Formula  Symmetry  Case  Functional  Result
HfPd  P4/nmm, #129  -  HISS  calculated band gap 0.00 eV
Ba₆ZrSe₈  Fm-3m, #225  -  PET-OMAD-S+D3(BJ) (machine-learned potential)  formation energy -1.87 eV/atom
GaAl2N3  I4/mmm  -  r²SCAN  volume 8.6 Å³/atom
Ba₂Fe₂Rh₂As₃P  C2, #5  -  r²SCAN  mean distance from the P site to its 4 nearest neighbours 2.255 Å
TaRuP  F-43m, #216  -  r²SCAN  calculated smallest direct gap 1.923 eV
TlCl₂Br  Cm, #8  P = 4.5 GPa  SevenNet-l3i5+D3(BJ) (machine-learned potential)  volume 24.8 Å³/atom
Cd5S4Te  P3m1  on the lattice of Hg5S4Te  r²SCAN  mean distance to the nearest neighbour 2.592 Å; mean distance from the Cd site to its 4 nearest neighbours 2.628 Å
MgPtH₄  Immm, #71  -  MS2  density of states within about 0.2 eV of the Fermi level 0.009 states/eV per atom